Calculations on Fe₁₃Co₃ (P4/mmm, No. 123) with r2SCAN, quasi-harmonic to first order yield an α_V/3 at 300 K (r2SCAN) of 10.9 ppm/°C, a mean linear CTE (300–1000 K, r2SCAN) of 12.0 ppm/°C, a mode-averaged Grüneisen parameter at 300 K calculated with the r²SCAN functional of 1.83 and a constant-volume thermal pressure coefficient at 300 K from the r2SCAN functional of 5.98 MPa/K.
Calculations on La₆MoO₁₂ (R-3, No. 148) with r2SCAN, quasi-harmonic to first order yield an α_V/3 at 300 K (r2SCAN) of 9.7 ppm/°C, a mean linear CTE (300–1000 K, r2SCAN) of 10.6 ppm/°C, a mode-averaged Grüneisen parameter at 300 K calculated with the r²SCAN functional of 1.72 and a constant-volume thermal pressure coefficient at 300 K from the r2SCAN functional of 3.72 MPa/K.
With r2SCAN, quasi-harmonic to first order, we obtain for Ca₂ZrTiSi₂O₁₀ (P-1, No. 2) an α_V/3 at 300 K (r2SCAN) of 6.5 ppm/°C, a mean linear CTE (300–1000 K, r2SCAN) of 7.9 ppm/°C, a mode-averaged Grüneisen parameter at 300 K calculated with the r²SCAN functional of 0.94 and a constant-volume thermal pressure coefficient at 300 K from the r2SCAN functional of 2.26 MPa/K.
With r2SCAN, quasi-harmonic to first order, we obtain for HfTa3Ga2 (Fmm2) an α_V/3 at 300 K (r2SCAN) of 7.1 ppm/°C, a mean linear CTE (300–1000 K, r2SCAN) of 7.5 ppm/°C, a mode-averaged Grüneisen parameter at 300 K calculated with the r²SCAN functional of 1.68 and a constant-volume thermal pressure coefficient at 300 K from the r2SCAN functional of 3.85 MPa/K.